Simulation summary

1. zinc-blende aluminum nitride (110) surface, 6.2-Å-thick slab: r2SCAN+D3(BJ) (remark: doubtful: it includes the strain energy of another functional's geometry) surface energy per unit area 2.77 J/m2
2. GaAl4As4Sb (11-20) surface [R3m], 6.1-Å-thick slab: PBEsol surface energy per unit area 0.76 J/m2
3. HfZr2N3 (10-10) surface [P-3m1], 5.6-Å-thick slab: PET-OMAD-S (machine-learned potential) surface energy per unit area 2.84 J/m2
4. orthorhombic PtSi [Pnma], (001) surface, 8.9 Å film: PET-OMAD-S (machine-learned potential) surface energy per unit area 1.68 J/m2
5. MnP-type nickel monosilicide (001) surface, 5.5-Å-thick slab: PBEsol surface energy per unit area 2.09 J/m2
6. Ti2Mo2CN [Imm2], (100) surface, 4.2 Å film: r2SCAN (remark: doubtful: it includes the strain energy of another functional's geometry) surface energy per unit area 2.08 J/m2
7. rock-salt magnesium sulfide (001) surface, 12.9-Å-thick slab: LDA (remark: doubtful: it includes the strain energy of another functional's geometry) surface energy per unit area 0.69 J/m2
8. Nb2MoSi6 (001) surface [C222], 6.5-Å-thick slab: PBEsol surface energy per unit area 2.42 J/m2
9. rutile titanium dioxide (100) surface [P42/mnm], 6.9-Å-thick slab: PBEsol surface energy per unit area 0.93 J/m2 [experiment: TiO2 (rutile, P42/mnm): mean surface energy 2.2 J/m² (calorimetry)]
10. Ta2WCN2 (010) surface [Amm2], 17.5-Å-thick slab: PBEsol surface energy per unit area 3.57 J/m2
11. TiCrC2 [R-3m], (11-20) surface, 8.8 Å film: PBE (remark: doubtful: it includes the strain energy of another functional's geometry) surface energy per unit area 2.78 J/m2
12. HgS (mercury sulfide) [P63mc], (10-10) facet, 11.0-Å-thick slab: PBE surface energy per unit area 0.18 J/m2
13. CaF2-type nickel disilicide (111) surface, 6.2-Å-thick slab: rev-vdW-DF2 (remark: doubtful: it includes the strain energy of another functional's geometry) surface energy per unit area 1.28 J/m2
14. Na2LiTe3 (100) surface [Cmcm], 7.0-Å-thick slab: PET-MAD-S 1.6 (machine-learned potential) surface energy per unit area 0.34 J/m2
15. ScBC (11-20) surface [P63/mmc], 7.3-Å-thick slab: LDA (remark: doubtful: it includes the strain energy of another functional's geometry) surface energy per unit area 2.99 J/m2
16. Nb (niobium) [Im-3m], (001) facet, 11.4-Å-thick slab: WC (remark: doubtful: it includes the strain energy of another functional's geometry) surface energy per unit area 2.65 J/m2 [experiment: Nb (Im-3m): mean surface energy 2.1 J/m² (high temperature, printed temperature unit doubtful)]
17. B11 TiAg (110) surface, 6.1-Å-thick slab: EAM (force field) surface energy per unit area 1.18 J/m2
18. AlB2-type HfB2 [P6/mmm], (11-20) surface, 7.8 Å film: PET-OMAD-S (machine-learned potential) surface energy per unit area 3.43 J/m2
19. LaTaO4 [Cmc21], (010) surface, 22.5 Å film: vdW-DF-C09 (remark: doubtful: it includes the strain energy of another functional's geometry) surface energy per unit area 1.03 J/m2
20. Ga2SbBi (11-20) surface [R3m], 4.5-Å-thick slab: r2SCAN surface energy per unit area 0.38 J/m2
21. PdNi2 (101) surface [I4/mmm], 7.7-Å-thick slab: LDA (remark: doubtful: it includes the strain energy of another functional's geometry) surface energy per unit area 2.71 J/m2
22. CoPd (100) surface [Pmmn], 6.6-Å-thick slab: optB88-vdW (remark: doubtful: it includes the strain energy of another functional's geometry) surface energy per unit area 2.10 J/m2
23. wurtzite indium nitride (10-10) surface, 9.2-Å-thick slab: PET-OMat-S (machine-learned potential) surface energy per unit area 1.18 J/m2
24. CdHgTe2 (11-20) surface [P3m1], 11.5-Å-thick slab: r2SCAN surface energy per unit area 0.18 J/m2